DFT results

Task: estimate the harmonic transition-state theory on rev-vdW-DF2 result for the reaction Ta((CH3)3CNH)(NH2)* → Ta((CH3)3CN)(NH2)* + H* on N-terminated ε-TaN(10-11) (remark: this method missed its lab check on barriers; the barrier may be too low, as DFT didn't follow the whole path).
Answer: base-10 logarithm of the forward reaction rate constant in s⁻¹ at 200 °C 8.4, base-10 logarithm of the forward reaction rate constant in s⁻¹ at 300 °C 9.4, base-10 logarithm of the forward reaction rate constant in s⁻¹ at 400 °C 10.1 and log₁₀(k_−1/s⁻¹), reverse step, per site with θ = 1 for each reacting adsorbate, T = 300 °C -1.6

Q: What does PBEsol give for the band of the Si-O stretch of OH bonded to Si (mixed with the motion of the slab's own bonds; one mode per cell) at the reacting site after the step O-H* + RuCp2 → O-Ru(C5H5)* + CpH on alpha-cristobalite SiO₂ (101) surface carrying 4.9 × 10¹⁴ single silanols/cm² (cell area 1.6 nm²) (remark: the product may have lower forms)?
A: The mean bond length ⟨r⟩ of the stretching bonds is 1.638 Å.

Task: estimate the a collision-limit estimate on CCSD(T)//PBE0-D3(BJ) result for the gas-phase reaction AlMe3(PH3) → AlMe3 + PH3 (remark: not checked against measurements; at the collision or kT/h limit).
Answer: upper bound on log10(k∞/s⁻¹) at 300 °C 13.1

Q: What does ωB97M-V/SMD//B3LYP-D4 give for the Si-Si bond-breaking attack of OH⁻(aq) on the Si(OH)₃-SiH₃ cluster model of silicon (1 further explicit water, etchant at 1 mol/L, associative path) (remark: this method missed its lab check; with so few waters the separated reactants lie too high, so the etchant seems too reactive)?
A: The electronic energy change on forming the reactant complex from the isolated reactants is -86.5 kJ mol⁻¹, the relative electronic energy of TS1 (Si–O formation and H transfer, separated reactants set to zero) is -44.3 kJ mol⁻¹, the electronic energy of intermediate 1 (adduct) referenced to the infinitely separated reactants is -76.8 kJ mol⁻¹, the electronic energy change from the separated reactants to the second transition state, in which the Si–Si bond is cleaved is -68.1 kJ mol⁻¹, the electronic energy ΔE of intermediate 2 (after bond scission, with a new group bound to the centre) referenced to the free reactants is -100.8 kJ mol⁻¹ and the third-step (H transfer) transition-state electronic energy relative to the reactants at infinite separation is -78.4 kJ mol⁻¹.

Q: What does r²SCAN give for the Au_Si-C_Si associate in Si (elemental silicon) (charge -1, C3v symmetry, local vibrational mode: the only one, 2-fold degenerate)?
A: The harmonic vibrational frequency shift on substituting ¹³C for the defect's ¹²C is -21.2 cm^-1.

Task: estimate the r2SCAN+rVV10 with HSE06 band edges result for a Ni_Ge center in alpha-germanium monoselenide [Pnma] (dopant-favourable growth limit, (Δμ_Ni, Δμ_Ge) = (-0.59, 0) eV with respect to the elements) (remark: not checked against measurements).
Answer: defect formation energy of the 0 charge state for EF at the valence band edge 1.27 eV, defect formation energy of the -1 charge state for EF at the valence band edge 1.94 eV, defect formation energy of the -2 charge state for EF at the valence band edge 2.87 eV, defect formation energy of the -3 charge state for EF at the valence band edge 4.41 eV, defect formation energy of the -4 charge state for EF at the valence band edge 5.89 eV and midgap formation energy 1.26 eV

Q: What does r²SCAN give for SnO₂ (P42/mnm) doped on the O site at an atomic ratio F/(F+O) of 2.08% (1.1×10²¹ cm⁻³) (periodically doped with neutral impurities, r2SCAN cell parameters from before doping, excluding SOC) (remark: not checked against measurements)?
A: The M_rms·V_cell for dopant scattering of electrons (q = 0.65 Å⁻¹, states 1.50 eV from Ec) is 36 eV Å³.

Task: estimate the r2SCAN-D4//ωB97X-D3(BJ) result for the gas-phase ion-pair formation e⁻ + Ge(NHMe)4 → Ge(NHMe)3⁻ + NHMe⁺ (rearranged) + e⁻ (remark: not checked against measurements).
Answer: minimum energy thermochemically required for the reaction at 0 K 7.75 eV

Q: What does r2SCAN+rVV10 give for the reaction MoO2Cl2 → MoO2Cl* + Cl* at a full inhibitor layer of phenol (bound by phenol → C6H5O* + ½ H2; 2.6 per nm²) on bare Mo(110) (1.54 nm² cell) (remark: not checked against measurements; from a constrained structure, not a true saddle)?
A: The transition-state energy relative to the separated reactants is 0.06 eV and the transition-state energy relative to the adsorbed state is 1.14 eV.

Task: estimate the optB88-vdW//rev-vdW-DF2 result for the reaction Ti(CH3CH(CH3)O)3(NH)* → Ti(CH3CH(CH3)O)2(NH)* + CH3CH(CH3)O* on N/Ti-terminated TiN(100) (remark: this method puts whole depositions too far uphill).
Answer: energy change of the surface reaction, each species adsorbed on its own 1.00 eV

Q: What does HSE06 give for (Y,Gd):Hf₀.₅Zr₀.₅O₂, tetragonal P42/nmc, 3.12% Y plus 3.12% Gd cation-site substitution with compensating vacancies on 1.56% of O sites (zero stress, one Hf₁₅Zr₁₅YGdO₆₃ special quasirandom structure (SQS)) (remark: not checked against measurements; 4f levels left out)?
A: The calculated bandgap (counting any defect levels) is 5.84 eV.

Task: estimate the r²SCAN result for an O atom (bonded to 2 In and 1 Ga; 3.64 Å from the defect) at interstitial H (charge -1; as H on metal; nearest metals In at 1.7 Å, Zn at 2.8 Å, In at 3.1 Å, Ga at 3.2 Å and Ga at 3.2 Å) in amorphous InGaZnO_x (In/Ga/Zn molar ratio 3/2/1) (remark: such values missed their lab check; a learned potential made the glass; usually not the lowest form at this charge).
Answer: ¹⁷O quadrupole coupling constant (C_Q) 5.68 MHz and quadrupole asymmetry parameter η 0.08

Task: estimate the r2SCAN-D4//ωB97X-D3(BJ) result for the gas-phase dissociative electron attachment e⁻ + As(iPr)Cl2 → AsCl2 + iPr⁻ (remark: not checked against measurements).
Answer: minimum energy thermochemically required for the reaction at 0 K 2.66 eV

Q: What does DD-r2SCAN + one-dimensional multiphonon theory with HSE06 coupling give for Be on Si's site in 4H-SiC [P63mc] (on the hexagonal site of Si, net spin 1 μB at charge -1 and 0 μB at charge -2) (remark: the carrier changes its orbital on the way; from an extrapolated curve; near or past the s-wave limit, so it only shows fast capture; such values missed their lab check badly, and real capture can be far faster)?
A: The hole capture cross section by direct multiphonon emission at 300 K for the defect in charge state -2 is 2.9e-14 cm².

Task: estimate the r²SCAN result for a Ni_Ge center in rutile germanium oxide [P4₂/mnm] (ground-state structure at each charge state q) (remark: not checked against measurements).
Answer: relaxation volume for q = -2, EF at the VBM 6.4 Å³ and ΔV_rel (q = -2, EF = EC) -10.1 Å³

Q: What does ωB97M-V/SMD//B3LYP-D4 with no outer waters give for [Ga(C₂H₃O₂)₂(H₂O)₄]+ (solvent: water) (octahedral, singlet, ligand bound by 2 carboxyl O; ligand, in any protonation state: acetate)?
A: The E_HOMO is -10.703 eV, the energy of the lowest unoccupied molecular orbital (which may be diffuse) is 0.412 eV, the gas-to-solution transfer energy (continuum solvent model) is -330.7 kJ mol⁻¹ and the dipole moment about the center of mass is 12.55 D.

Task: estimate the RPBE result for Ge on Si's site in C54 TiSi2 [Fddd] (remark: not checked against measurements).
Answer: minimum principal component of the elastic dipole tensor (positive = expansive) 2.4 eV, middle principal value of the elastic dipole tensor Pij (positive = expands the crystal) 2.5 eV and maximum eigenvalue of the elastic dipole tensor Pij (positive = expansive) 2.8 eV

Task: estimate the r2SCAN + Boltzmann transport with a constant relaxation time result for tetragonal BaMg₂Si₂ [I4/mmm] (r2SCAN lattice parameters and atomic positions) (remark: this method missed its lab check on Hall coefficients for a constant mean free path).
Answer: initial slope dρ_H/dB of the ordinary Hall resistivity for B ∥ a at 295 K (negative if electron-like) 29.5 ×10⁻¹⁰ m³/C, ordinary part of the weak-field Hall coefficient at 295 K for H//c (RH < 0 if electron-like) -6.30 ×10⁻¹⁰ m³/C and directional mean of the ordinary Hall coefficient for ωcτ ≪ 1 at 295 K (RH < 0 for electrons) 17.6 ×10⁻¹⁰ m³/C

Q: What does r2SCAN ΔSCF on r2SCAN+rVV10 geometries give for a surface Si atom (bonded to O and 2 N, and to O of the adsorbate; 2.1 Å below the adsorbate-free surface's top heavy atom) beside reacted MeCHO (turned into C2H6NO (with NH2 from the slab, on Si)) on amorphous Si2N2O with 1.7 NH2, 3.4 OH and 3.4 NH per nm² (surface coverage 0.85 nm⁻²) (remark: its lab check passed, but had no case like this; one small patch, and a learned potential made the glass; the surface is metastable, as it has a lower form; other products may be lower)?
A: The silicon 2p3/2 ionisation energy referred to the adsorbate-free surface's vacuum level after calibration against a single measured line is 107.26 eV, the Si 2p3/2 core-level shift with respect to the substrate line is 0.60 eV, the Si 2p3/2 core-level shift excluding final-state screening, relative to the same line of the substrate is 0.53 eV and the final-state component of the Si 2p3/2 CLS (referenced to the substrate line) is 0.07 eV.

Task: estimate the r2SCAN+rVV10 result for an inhibitor layer of (diethylamino)trimethylsilane (bound by SiMe3(NEt2) + H* → SiC3H9* + C4H11N) on a-Al₂O₃ with a surface OH coverage of 7.2 per nm² (1.11 nm² surface unit cell, packing density 0.9 molecules/nm²) (remark: one patch of a glass that a learned potential made; the slab has a lower form; this layer may not form).
Answer: average Si-O distance in the surface bonds 1.61 Å, average total Bader charge of the largest chemisorbed fragment of a molecule 0.83 e and change in the cell's dipole moment from the uninhibited surface (positive if its positive end points outward) -0.07 e Å

Task: estimate the HSE06 (partly with r2SCAN force constants) + T-matrix and Boltzmann transport result for a H_N center in cubic BN (boron nitride) [F-43m] (charge state -2, off-site H (interstitial–vacancy-like), free-carrier scattering neglected, defect concentration 1×10²⁰ cm⁻³) (remark: the same calculation in r2SCAN missed its lab check on dopants that give free carriers; the defect's scattering is probably a little low; from a small supercell, whose images affect the defect strongly).
Answer: average phonon-defect scattering rate at 3 THz 0.49 ns⁻¹, average phonon-defect scattering rate at 4 THz 1.6 ns⁻¹, average phonon-defect scattering rate at 6 THz 9.2 ns⁻¹, average phonon-defect scattering rate at 8 THz 33 ns⁻¹, average phonon-defect scattering rate at 12 THz 150 ns⁻¹ and average phonon-defect scattering rate at 16 THz 160 ns⁻¹

Q: What does rev-vdW-DF2 give for CH₂NH₂_ads → CHNH₂_ads + H_ads on silicon-terminated CoSi₂(111) (remark: this method missed its lab check)?
A: The activation barrier relative to the adsorbed reactant is 0.51 eV.

Task: estimate the r2SCAN + Boltzmann transport with a constant relaxation time result for tetragonal La₇Ni₁₆ [I-42m] (r2SCAN lattice parameters and atomic positions) (remark: this method missed its lab check on Hall coefficients for a constant mean free path).
Answer: initial slope dρ_H/dB of the ordinary Hall resistivity for B ∥ a at 295 K (negative if electron-like) 8.54 ×10⁻¹⁰ m³/C, ordinary part of the weak-field Hall coefficient at 295 K for H//c (RH < 0 if electron-like) 1.86 ×10⁻¹⁰ m³/C and directional mean of the ordinary Hall coefficient for ωcτ ≪ 1 at 295 K (RH < 0 for electrons) 6.32 ×10⁻¹⁰ m³/C

Task: estimate the ωB97M-V//ωB97X-D3(BJ) result for gaseous Co(EtCp)H (name: (ethylcyclopentadienyl)hydridocobalt) (remark: not checked against measurements).
Answer: IP_ad (cation rearranges during geometry optimization) 7.21 eV, EA_v 0.84 eV, adiabatic EA 1.06 eV and first VDE of the corresponding monoanion 1.03 eV